Calculated properties

Q: What does r2SCAN meta-GGA give for Ge1 N3 Y4 (P63/mmc)?
A: The calculated density is 5.78 g/cm^3, the decomposition energy (negative if stable) is 75 meV per atom, the cohesion energy is 5.98 eV/atom and the electronic density of states at the Fermi level N(EF) is 0.14 per eV per atom.

Task: estimate the r2SCAN meta-GGA result for Ca3 N1 Pt1 (Pnma).
Answer: calculated density 5.15 g/cm^3, decomposition energy (negative if stable) 37 meV per atom, cohesion energy 4.24 eV/atom and electronic density of states at the Fermi level N(EF) 0.52 per eV per atom